{"compound": "FeNi7", "space_group": "Fm-3m", "system": "interstitial Si", "method": "r2SCAN", "relaxation volume Ω_rel of an interstitial silicon atom [Å^3]": 19.1, "ΔM_tot of the cell on adding one Si atom [Bohr magnetons]": -1.88}
{"compound": "Mn3CoSi4", "space_group": "R3", "system": "interstitial Si", "method": "r2SCAN", "relaxation volume Ω_rel of an interstitial silicon atom [Å^3]": 15.6, "ΔM_tot of the cell on adding one Si atom [Bohr magnetons]": -4.4}
{"compound": "HgZn₂O₃", "space_group": "Fdd2, #43", "system": "Si in an interstitial position (Siᵢ)", "method": "r2SCAN", "relaxation volume Ω_rel of an interstitial silicon atom [Å^3]": 28.7, "ΔM_tot of the cell on adding one Si atom [Bohr magnetons]": 0.00}
{"compound": "InGaN₂", "space_group": "Pmc2₁, #26", "system": "Si in an interstitial position (Siᵢ)", "method": "r2SCAN", "relaxation volume Ω_rel of an interstitial silicon atom [Å^3]": 27.6, "ΔM_tot of the cell on adding one Si atom [Bohr magnetons]": 0.00}
{"compound": "BaSrO2", "space_group": "R-3m", "system": "interstitial Si", "method": "r2SCAN", "relaxation volume Ω_rel of an interstitial silicon atom [Å^3]": 21.0, "ΔM_tot of the cell on adding one Si atom [Bohr magnetons]": 0.00}
{"compound": "Mn4Si7", "space_group": "P-4c2", "system": "interstitial Si", "method": "r2SCAN", "relaxation volume Ω_rel of an interstitial silicon atom [Å^3]": 16.6, "ΔM_tot of the cell on adding one Si atom [Bohr magnetons]": 0.05}
{"compound": "Zr₃GeN₂", "space_group": "P6₃/mmc, #194", "system": "Si in an interstitial position (Siᵢ)", "method": "r2SCAN", "relaxation volume Ω_rel of an interstitial silicon atom [Å^3]": 13.4, "ΔM_tot of the cell on adding one Si atom [Bohr magnetons]": 0.00}
{"compound": "Ti₂SiC MAX phase", "system": "interstitial Si (Siᵢ)", "method": "r2SCAN", "relaxation volume Ω_rel of an interstitial silicon atom [Å^3]": 11.0, "ΔM_tot of the cell on adding one Si atom [Bohr magnetons]": 0.00}